formula; space group; system; theory; remark; formation energy E_f [eV]
Pd3PtSe8; C2/m; neutral palladium monovacancy (site 1 of 2), relative to the pure elements, supercell of 36 atoms; PET-MAD-S 1.6 (machine-learned potential); doubtful: it includes the strain energy of another functional's geometry; 2.12